Computed values

r²SCANh predicts that monoclinic ordered CdAs1.25P0.75 (P2) (remark: doubtful: it includes the strain energy of another functional's geometry) has an energy of mixing from CdAs2 and CdP2 in the I4122 structure of 17.82 meV/atom.